DFT results

Within transition-state theory on HSE06-D3(BJ)//r2SCAN+rVV10, methoxo(methyl)bis(methylcyclopentadienyl)hafnium adsorbed on OH- and NH-terminated β-Si3N4(0001) (6.0 OH/nm², 6.0 NH/nm²) (1.50 nm² cell) (remark: not checked against measurements; the slab has a lower form) is found to have an Arrhenius desorption activation energy of the intact molecule at 250 °C of 1.08 eV, a log10 of the molecular desorption rate constant in s⁻¹ at 150 °C of 6.8, a log10 of the molecular desorption rate constant in s⁻¹ at 250 °C of 9.3, a log10 of the molecular desorption rate constant in s⁻¹ at 350 °C of 10.9 and a log10 of the molecular desorption rate constant in s⁻¹ at 450 °C of 12.1.
Within transition-state theory on HSE06-D3(BJ)//r2SCAN+rVV10, Si2H6 adsorbed on amorphous SiO2 with 4.1 OH per nm² (1.45 nm² cell) (remark: not checked against measurements; one patch of a glass that a learned potential made; the slab has a lower form) is found to have an Arrhenius desorption activation energy of the intact molecule at 250 °C of 0.55 eV, a log10 of the molecular desorption rate constant in s⁻¹ at 150 °C of 8.8, a log10 of the molecular desorption rate constant in s⁻¹ at 250 °C of 10.1, a log10 of the molecular desorption rate constant in s⁻¹ at 350 °C of 10.9 and a log10 of the molecular desorption rate constant in s⁻¹ at 450 °C of 11.5.
Tetrakis(dimethylamido)hafnium adsorbed on a full inhibitor layer of acetylacetone (enol) (bound by Hacac → C5H7O2* + ½ H2; 2.5 per nm²), less one molecule per cell, on clean Ru(0001) surface (1.57 nm² cell) was studied in transition-state theory on r2SCAN+rVV10 (remark: not checked against measurements; with estimated vibrations), where its Arrhenius desorption activation energy of the intact molecule at 250 °C equals 0.94 eV, its log10 of the prefactor of molecular desorption in s⁻¹ at 250 °C equals 19.1, its log10 of the molecular desorption rate constant in s⁻¹ at 150 °C equals 7.9, its log10 of the molecular desorption rate constant in s⁻¹ at 250 °C equals 10.0 and its log10 of the molecular desorption rate constant in s⁻¹ at 350 °C equals 11.5.
MoF6 adsorbed on a full inhibitor layer of acetic acid (bound by AcOH → C2H3O2* + ½ H2; 7.4 per nm²) on bare W(110) (1.48 nm² cell) was studied in transition-state theory on optB88-vdW//r2SCAN+rVV10 (remark: not checked against measurements; each molecule is taken to wait as the bound ion; the adsorbed precursor is ionized, so this holds only at about one per cell; with estimated vibrations), where its Arrhenius desorption activation energy of the intact molecule at 400 °C equals 1.49 eV, its log10 of the molecular desorption rate constant in s⁻¹ at 250 °C equals 0.9, its log10 of the molecular desorption rate constant in s⁻¹ at 400 °C equals 4.1 and its log10 of the molecular desorption rate constant in s⁻¹ at 550 °C equals 6.2.